- SiO2(101) (α-cristobalite, 4.9 single silanols/nm²), band of the Si-O stretch of OH bonded to Si (mixed with the bend of OH bonded to Si; motion of the slab's own bonds; 5 modes per cell) at the reacting site before the step O-H* + BCl3 → O-BCl2* + HCl, 1.6 nm² surface cell: PBEsol (remark: such values missed their lab check in r2SCAN+rVV10) intensity-weighted average harmonic wavenumber 905 cm^-1
- amorphous gallium zinc oxide with an atomic Ga:Zn ratio of 2:1, Zn atom (with a share of the trapped electrons; neighbours O at 1.99, 2.00 and 2.06 Å; nearest metal Ga at 2.56 Å; 4.32 Å from the defect) at interstitial H (charge -1; as a hydroxyl; nearest metals Ga at 2.4 Å, Ga at 2.4 Å, Ga at 2.7 Å, Zn at 2.8 Å and Ga at 3.1 Å): r²SCAN (remark: such values missed their lab check; a learned potential made the glass; metals trap two of the electrons; includes a lasting rearrangement of the glass; the sign means little, as η is near 1) ⁶⁷Zn quadrupolar coupling constant C_Q -12.3 MHz, quadrupolar asymmetry 0.96
- three-coordinated Ge defect (2 × Ge, 1 × O neighbors) near the interface of Ge(001) with GeO2, 0.9 Å into the Ge from interface 1, total charge 0, reaction: among the atoms of Ge-H + HCl, a step that breaks Ge-H and O-H and forms Ge-Cl and H-H: HISS (remark: one path at one site in one model; the products have a lower arrangement; not checked against measurements) ΔE = E_final − E_initial 1.12 eV
- migration of N atoms through the bulk ruthenium lattice: PBEsol (remark: the same calculation in r2SCAN missed its lab check) migration barrier of interstitial N 1.06 eV